| compound | case | method | remark | reactive chemisorption energy, gas-phase reference (negative = exothermic) [eV] |
|---|---|---|---|---|
| HfCl4 adsorbed on F-terminated Si(100)-(2×1) with one F per dimer atom | coverage 0.85 per nm², reacted: split into HfFCl3 (with F from the surface, on F) and Cl (on Si), 1 Hf-Cl bond opened | HSE06-D3//r²SCAN+rVV10 | not checked against measurements; other products may be lower | -0.87 |